Calculated properties

compound, system, method, remark, result
antimony cluster (n = 3) on a bare TiN(111) substrate with an titanium-terminated surface, minimum-energy surface-parallel geometry, GGA-PBEsol, includes a change of the slab's own moment; the slab's magnetism may be an artefact, shortest Sb-Sb distance in the cluster 3.41 Å; closest contact with a surface Ti atom 2.77 Å; net Bader charge of the cluster -2.31 e; total Hirshfeld spin moment of the cluster 0.0 μ_B; adhesion energy relative to the free cluster frozen in its supported geometry (positive = bound) 12.82 eV
dissociative attachment process e + ReO₂Cl₂ → Cl⁻ + ReO₂Cl in the gas phase, -, ωB97M-V//ωB97X-D3(BJ), not checked against measurements, "E_th (thermochemical, 0 K) -0.44 eV"
gaseous Ni(C2H4)(CO), name: carbonyl(ethylene)nickel, B2GP-PLYP-D3(BJ)//ωB97X-D3(BJ), not checked against measurements; the double hybrid and the other functionals disagree; spin-contaminated, EA_adiab -1.23 eV; vertical detachment energy (VDE) of the anion -0.96 eV
a 4-layer stack of H-MoTe2 in AbA BaB AbA BaB stacking, "sites lettered from the bottom, anions in capitals", LDA, not checked against measurements; the LDA lacks long-range dispersion, binding energy per pair of adjacent layers 15.56 meV/Å²